Computed values

MS-B86bl run on Hf6Ir5Rh (space group P-1, #2), Ir_{Hf}[0] defect (site 1 of 3), 24-atom supercell, elemental reference states (remark: doubtful: it includes the strain energy of another functional's geometry) finished: energy of formation = 3.16 eV
r2SCAN run on ScVFe2 (space group P4/mmm), (110) surface, 10.3 Å film (remark: doubtful: a missing or small moment may come from starting with too little spin, or none) finished: WF = 4.09 eV
LDA run on AgF12Ta2 (space group P-1, #2) finished: density of states N(E) averaged over approximately E_F ± 0.4 eV = 0.234 states/eV per atom
r2SCAN run on Ag2CuS4Si (space group I-4, #82), Co_{Cu} defect, substituted fraction x = 1/4 finished: density of states N(E) averaged over approximately E_F ± 0.4 eV = 0.481 states/eV per atom, spin polarization near the Fermi level = 8.83 %, total spin moment per cell = 2.342 μ_B, largest local spin magnetic moment μ_spin = 2.247 μ_B
PBEsol run on KFeCl4 (space group P21/c) finished: hole conductivity effective mass (directional harmonic mean) = 2.120 m_e, largest local spin magnetic moment μ_spin = 3.690 μ_B
PBEsol run on Au2InSb (space group Pmmn, #59), (100)-oriented surface, film thickness 6.6 Å finished: nearest-neighbor distance averaged over all atoms = 2.758 Å, slab thickness between the outermost nuclei = 4.602 Å, shortest interatomic contact = 2.718 Å
MACE-MPA-0 (machine-learned potential) run on Zr3Ta2Ge3 (space group P63/mcm), Nb substituting for Zr, 1 in 12 finished: substitution energy = 0.72 eV
HSE06 run on Pd3Pt4 (space group Immm, #71), (010)-oriented surface, film thickness 3.9 Å finished: density of states N(E) averaged over approximately E_F ± 0.2 eV = 1.071 states/eV per atom
r2SCAN run on SrSiO3 (space group Pm-3m), Mo substituting for Sr, 1 in 7 finished: unit-cell parameter a = 3.650 Å, avg. dopant–NN distance (12 neighbors) = 2.571 Å, volume change per atom = -0.631 %
LDA run on NiP2Si (space group P3m1, #156), (11-20)-oriented surface, film thickness 5.2 Å finished: density of states N(E) averaged over approximately E_F ± 0.2 eV = 0.361 states/eV per atom
PBEsol run on VO (space group P4/nmm), (001) surface, 4.5 Å film finished: magnetic moment = 1.12 μB/atom
PBEsol run on C15 Ir2Sc, Ir_{Sc}[0] defect, 24-atom simulation cell finished: density of states N(E) averaged over approximately E_F ± 0.4 eV = 0.902 states/eV per atom